| formula | space group | case | method | result |
|---|---|---|---|---|
| MgZr$_3$ | #187 | - | EAM (force field) | bulk modulus K 92 GPa |
| I$_6$K$_2$RbY | #148 | - | TPSSh | theoretical energy band gap 4.42 eV |
| TaZr4TiN6 | P4mm | - | r2SCAN+D3(BJ)-ATM | volume 11.4 Å³ per atom |
| B1 cadmium oxide | - | -1.6% biaxial strain parallel to (001) | PET-OMAD-S (machine-learned potential) | E$_{strain}$ 4.481 meV atom⁻¹; average in-plane stress (tensile positive) -3.646 GPa |